[TASK] O substituting for As near the interface of Al₂O₃ with As-terminated In₀.₅Ga₀.₅As(001), d = 4.4 Å from interface 1 on the In₀.₅Ga₀.₅As side, upper In₀.₅Ga₀.₅As (001) face with As termination contacting Al₂O₃, 2×Ga + 2×In coordination (remark: one site in one model; a metastable level in HSE06; includes a wider rearrangement of the stack; the same calculation in HSE06 missed its lab check): trap energy E_T − E_V for the 0/-1 transition, with respect to the In₀.₅Ga₀.₅As valence band = 0.26 eV